Computed values

MgCd2Pd3Zn2 (space group Immm)
functional: rev-vdW-DF2
remark: doubtful: it includes the strain energy of another functional's geometry
E_f: -0.41 eV per atom